Computed values

Calculations on TiSSe in P3m1, #156 with PBE+D3(BJ) yield a mass density of 4.542 g/cm^3, a mean nearest-neighbour (NN) spacing of 2.449 angstrom, a unit cell dimension a of 3.418 angstrom, a unit-cell parameter c of 5.743 angstrom and a ⟨dNN⟩ (Ti site, 6-fold coordination) of 2.476 angstrom.

Calculations on C3Si3N8 in R-3m with PBEsol yield a mass density of 4.074 g/cm^3, a mean nearest-neighbour (NN) spacing of 1.619 angstrom, a unit cell dimension a of 5.137 angstrom, a unit-cell parameter c of 12.43 angstrom and a mean distance between the C site and its first-shell neighbors of 1.656 angstrom.

With LDA, we obtain for ordered GaP₀.₅Sb₀.₅ in Cm, #8 a mass density of 6.369 g/cm^3, a mean nearest-neighbour (NN) spacing of 2.530 angstrom, a unit cell dimension a of 5.781 angstrom, a cell length b of 5.119 angstrom, a unit-cell parameter c of 5.904 angstrom and an interaxial angle β in the conventional cell of 119.3 deg.

Calculations on MgAg₂In in Fm3̄m, #225 with PBE yield a mass density of 7.598 g/cm^3, a mean nearest-neighbour (NN) spacing of 2.931 angstrom, a unit cell dimension a of 6.770 angstrom and a ⟨dNN⟩ (In site, 8-fold coordination) of 2.931 angstrom.

With PBEsol, we obtain for MnFe₂PtPd₈ in Pmm2, #25 a mass density of 11.87 g/cm^3, a mean nearest-neighbour (NN) spacing of 2.693 angstrom, a unit cell dimension a of 3.838 angstrom, a cell length b of 3.841 angstrom, a unit-cell parameter c of 11.51 angstrom and a ⟨dNN⟩ (Pd site, 12-fold coordination) of 2.714 angstrom.

Calculations on Li3PS2Se2 in Fmm2 with PBE yield a mass density of 2.605 g/cm^3, a mean nearest-neighbour (NN) spacing of 2.270 angstrom, a unit cell dimension a of 8.995 angstrom, a cell length b of 9.187 angstrom, a unit-cell parameter c of 8.449 angstrom and a mean distance between the Li site and its first-shell neighbors of 3.161 angstrom.

With PBE+D3(BJ), we obtain for Bi₇AsS₄ in P3m1, #156 a mass density of 8.431 g/cm^3, a mean nearest-neighbour (NN) spacing of 2.909 angstrom, a unit cell dimension a of 4.031 angstrom, a unit-cell parameter c of 23.32 angstrom and a mean distance between the S site and its first-shell neighbors of 2.955 angstrom.

With PBE, we obtain for WVMo2O8 in Pmmm a mass density of 7.020 g/cm^3, a mean nearest-neighbour (NN) spacing of 1.966 angstrom, a unit cell dimension a of 2.758 angstrom, a cell length b of 6.872 angstrom, a unit-cell parameter c of 6.923 angstrom and a ⟨dNN⟩ (Mo site, 6-fold coordination) of 2.026 angstrom.